Q: What does hybrid DFT (HSE06) give for a N-for-P substitution (NP) in ordered InP₀.₄As₀.₆ (C2) (substituted fraction x = 1/6) (remark: doubtful: it includes the strain energy of another functional's geometry)?
A: The substitution energy is 1.55 eV.

Q: What does DFT-PBEsol give for a Ti-for-Nb substitution (TiNb) (14-fold site) in Nb₃N (Pnma) (substituted fraction x = 1/24)?
A: The substitution energy is -0.34 eV.

Q: What does r2SCAN+rVV10 give for a Co-for-Mg substitution (CoMg) in hexagonal magnesium diboride (substituted fraction x = 1/8) (remark: doubtful: it includes the strain energy of another functional's geometry)?
A: The substitution energy is 0.72 eV.

Q: What does DFT (LDA) give for a Sn-for-P substitution (SnP) (site 1 of 5) in Ga₅AlP₅As (P3m1) (substituted fraction x = 1/15) (remark: doubtful: it includes the strain energy of another functional's geometry)?
A: The substitution energy is 1.85 eV.

Task: estimate the DFT-PBEsol result for an Ag-for-Cu substitution (AgCu) in stannite copper cadmium germanium selenide (substituted fraction x = 1/8).
Answer: substitution energy 0.29 eV

Task: estimate the r2SCAN+rVV10 result for an Au-for-Sn substitution (AuSn) in stannite Cu₂HgSnTe₄ (substituted fraction x = 1/4) (remark: doubtful: it includes the strain energy of another functional's geometry).
Answer: substitution energy 1.06 eV

Task: estimate the hybrid DFT (HSE06) result for a S-for-P substitution (SP) in Mg₂Si₂PAs₃ (C2) (substituted fraction x = 1/4) (remark: doubtful: it includes the strain energy of another functional's geometry).
Answer: substitution energy 0.63 eV

Task: estimate the r2SCAN+rVV10 result for a Cu-for-Mg substitution (CuMg) in MgZr₂N₃ (Pnma) (substituted fraction x = 1/8) (remark: doubtful: it includes the strain energy of another functional's geometry).
Answer: substitution energy 3.07 eV

Task: estimate the DFT-PBEsol result for a Nb-for-Ru substitution (NbRu) in orthorhombic ruthenium diboride (substituted fraction x = 1/8).
Answer: substitution energy -0.34 eV

Task: estimate the SevenNet-0 (machine-learned potential) result for a F-for-O substitution (FO) in CsRb₂IrO₄ (I4̄m2) (substituted fraction x = 1/16).
Answer: substitution energy -1.97 eV

Task: estimate the AM05 result for a Pb-for-Tl substitution (PbTl) in Tl₂PdCl₃Br (Amm2) (substituted fraction x = 1/8) (remark: doubtful: it includes the strain energy of another functional's geometry).
Answer: substitution energy 0.31 eV

Task: estimate the hybrid DFT (HSE06) result for a S-for-O substitution (S(O)) (4-fold site) in Mg₂BiVO₆ (Cmcm) (substituted fraction x = 1/24).
Answer: substitution energy 3.17 eV

Q: What does mBEEF give for a Cu-for-vanadium substitution (Cu(V)) in tetragonal lanthanum vanadate (substituted fraction x = 1/6) (remark: doubtful: it includes the strain energy of another functional's geometry)?
A: The substitution energy is 11.51 eV.

Q: What does TM give for a Ta-for-Sc substitution (TaSc) in full-Heusler ScPd₂Sn (substituted fraction x = 1/8) (remark: doubtful: it includes the strain energy of another functional's geometry)?
A: The substitution energy is 2.06 eV.

Q: What does TM give for an Au-for-Ir substitution (AuIr) (site 3 of 3) in Ca₂Ir₅B₄ (Fmmm) (substituted fraction x = 1/15) (remark: doubtful: it includes the strain energy of another functional's geometry)?
A: The substitution energy is 1.60 eV.

Q: What does hybrid DFT (HSE06) give for V substituting for Si in reidite (ZrSiO4) (I41/a) (1 in 4)?
A: The substitution energy is 0.90 eV.

Q: What does MS0 give for a Zn-for-Al substitution (ZnAl) (site 1 of 2) in In₂GaAl₃Sb₆ (Pmm2) (substituted fraction x = 1/6) (remark: doubtful: it includes the strain energy of another functional's geometry)?
A: The substitution energy is 0.79 eV.

Q: What does DFT-PBEsol give for a Mo-for-Hf substitution (MoHf) (site 1 of 3) in Hf₅Zn (Cmmm) (substituted fraction x = 1/30)?
A: The substitution energy is 0.22 eV.

Q: What does DFT (LDA) give for Ca substituting for Ba in BaCN2 (R-3c) (1 in 12) (remark: doubtful: it includes the strain energy of another functional's geometry)?
A: The substitution energy is -0.16 eV.

Q: What does MACE-MPA-0 (machine-learned potential) give for an Al-for-Zn substitution (AlZn) in ordered Cd₀.₅Zn₀.₅O (I4̄2d) (substituted fraction x = 1/8)?
A: The substitution energy is -3.85 eV.

Task: estimate the DFT (LDA) result for Au substituting for Be in Be2Zn2STe3 (P-4m2) (1 in 8) (remark: doubtful: it includes the strain energy of another functional's geometry).
Answer: substitution energy 1.36 eV

Q: What does DFT-PBEsol give for a C-for-N substitution (CN) (site 4 of 4) in Mo₇RuN₈ (P3m1) (substituted fraction x = 1/16)?
A: The substitution energy is 1.12 eV.

Task: estimate the DFT-PBEsol result for a Sn-for-Co substitution (SnCo) (site 1 of 2) in orthorhombic dicobalt silicide (substituted fraction x = 1/16).
Answer: substitution energy 2.30 eV

Q: What does PET-OMat-S+D3(BJ) (machine-learned potential) give for an I-for-S substitution (IS) in 1T-titanium disulfide (substituted fraction x = 1/18)?
A: The substitution energy is 0.31 eV.

Task: estimate the MACE-MPA-0 (machine-learned potential) result for In substituting for Tl in Rb2NaTlF6 (Fm-3m) (1 in 4).
Answer: substitution energy -2.91 eV

Task: estimate the hybrid DFT (HSE06) result for Zr substituting for Ca in CaYNi2As2 (P-3m1) (1 in 4).
Answer: substitution energy -0.07 eV

Q: What does AM05 give for a N-for-C substitution (NC) in Hf₄AuC₂S (P6̄m2) (substituted fraction x = 1/8) (remark: doubtful: it includes the strain energy of another functional's geometry)?
A: The substitution energy is -1.55 eV.

Task: estimate the SCAN+rVV10 result for a Cl-for-P substitution (ClP) in cubic boron phosphide (substituted fraction x = 1/27).
Answer: substitution energy 4.80 eV

Q: What does DFT (r2SCAN) give for a Ba-for-Hf substitution (BaHf) in Th3P4-type hafnium(IV) nitride (substituted fraction x = 1/12) (remark: doubtful)?
A: The substitution energy is 6.18 eV.

Task: estimate the DFT (r2SCAN) result for C substituting for O (next to 2 Sn) in Ba3ScSn2O9 (P-3m1) (1 in 18).
Answer: substitution energy 7.24 eV

Task: estimate the r2SCAN+SOC result for a Zn-for-Al substitution (ZnAl) (next to 2 N) in Al₃NP₂ (Imm2) (substituted fraction x = 1/27).
Answer: substitution energy 1.49 eV

Q: What does optB86b-vdW give for a Si-for-Sb substitution (SiSb) (site 3 of 6) in InGa₂Sb₃ (P3m1) (substituted fraction x = 1/18) (remark: doubtful: it includes the strain energy of another functional's geometry)?
A: The substitution energy is 0.71 eV.